First-principles data

orthorhombic Hf₃O₈Zr in Pmm2, orthorhombic / PBEsol / theoretical energy gap 4.54 eV
orthorhombic O₄TaTi in Cmc2₁, orthorhombic / PBEsol / formation enthalpy -2.79 eV atom⁻¹
trigonal Ga₄SSe₃ in P3m1, trigonal, +2.4% shear strain between [11-20] and [0001] / rev-vdW-DF2 / harmonic average of the effective mass of holes over crystal directions 0.239 mₑ / strain energy 0.383 meV per atom / stress in shear 0.222 GPa
Sb₂Se₂Te, two-dimensional structure, +2.25% uniaxial strain in its plane, at right angles to a shortest lattice vector / PBE / ionization potential 5.54 eV
SnSi3 in R-3m, on the lattice of GeSi3 / PBEsol+SOC / electronic DOS in a window of about ±0.2 eV centered on the Fermi energy 0.424 states/eV per atom / average Fermi velocity 9.279 10⁵ m/s
monoclinic Se₄TaW in C2/m, monoclinic, +3% biaxial strain in the (100) plane / PBE+D3(BJ) (remark: doubtful) / electronic DOS in a window of about ±0.4 eV centered on the Fermi energy 0.451 states/eV per atom
monoclinic AlAsGa₃P₃ in Cm, monoclinic, +1.5% biaxial strain in the (001) plane / r2SCAN / theoretical smallest direct gap 1.616 eV
tetragonal PbS₆SnTi₂ in P4/mmm, tetragonal / PET-OMAD-S (machine-learned potential) / formation enthalpy -0.78 eV atom⁻¹